Computed values

At the PBEsol level, trigonal Pb3SSeTe (11-20) in P3m1 (6.6 Å thick) (remark: doubtful: it includes the strain energy of another functional's geometry) shows an E_surf of 0.46 J m⁻².